Simulation summary

As measured, Al2O3 (phase not stated) has a mean surface energy of 0.905 J/m² (polycrystal). MACE-MPA-0 (machine-learned potential) predicts that a (100) slab of theta-Al2O3 (C2/m) (17.2 Å thick) has a surface energy of 0.63 J m-2.

DFT (LDA) predicts that the point defect Pd_Cu^{0} in Y4Pd3Cu (Pmm2) (32-site supercell) has a mean density of states in a window of roughly ±0.4 eV centred on E_F of 0.675 states/eV per atom.

DFT (r2SCAN) predicts that a (110) slab of Ba5Ag (P4/mmm) (5.9 Å thick) has a surface energy of 0.32 J m-2.

hybrid DFT (HSE06) predicts that the point defect Y_i^{0} in Y2PTe (R-3m) (28 atoms per supercell, pure elements as reference) (remark: doubtful: it includes the strain energy of another functional's geometry) has a formation energy of 4.96 eV.

r²SCAN+D3(BJ) predicts that Si substituting for Al (site 1 of 2) in Ta2Ru5Al3 (P-1) (1 in 9) has a mean density of states in a window of roughly ±0.4 eV centred on E_F of 0.314 states/eV per atom.

DFT-PBEsol predicts that a (10-11) slab of SrMg2P2O8 (P-3) (3.9 Å thick) has an E_vac − E_CBM of 2.52 eV.

DFT-PBEsol predicts that a (110) slab of WFePt2 (P4/mmm) (3.8 Å thick) has a vacuum work function of 4.91 eV.

DFT (r2SCAN) predicts that the point defect Al_Ge in a sheet of SnGeTe3 (substituted fraction x = 1/6) (remark: doubtful: the average over energy may be far from the value at the Fermi level itself, and can even change the other way) has a mean density of states in a window of roughly ±0.4 eV centred on E_F of 0.373 states/eV per atom.

AM05 gives a neutral Ar interstitial in Sr2Ir2GaSi (P4mm) (24-atom cell, from the pure elements) (remark: doubtful: it includes the strain energy of another functional's geometry) a formation energy of 2.53 eV.

PET-OMat-S (machine-learned potential) gives Mg6RhAg (I4/mmm) a lowest zone-center optical phonon frequency (negative if imaginary) of 73.28 cm-1.

DFT-PBEsol predicts that CuSbSe (P213) has a mean density of states in a window of roughly ±0.4 eV centred on E_F of 0.460 states/eV per atom.

HSE12s gives the (110) surface of Ag2BiSbSe4 (Imma) (14.3 Å film) an E_vac − E_CBM of 3.77 eV.

As measured, YAl (Pm-3m) has a = 3.754 Å (CsCl type, 298 K). DFT (r2SCAN) gives YAl (Pm-3m) a cell parameter a of 3.602 angstrom.

DFT-PBEsol gives a free-standing 2D crystal of SnPt2O6 (C2/m) (N = 2 layers) (remark: doubtful) an effective mass of electrons of 1.16 m_e.

DFT (r2SCAN) predicts that PbSbO2I (Cmcm) has an atomic volume of 22.2 Å^3/atom.

r²SCAN+SOC predicts that Rh2ZnSn4 (R-3m) has a mean density of states in a window of roughly ±0.4 eV centred on E_F of 0.409 states/eV per atom.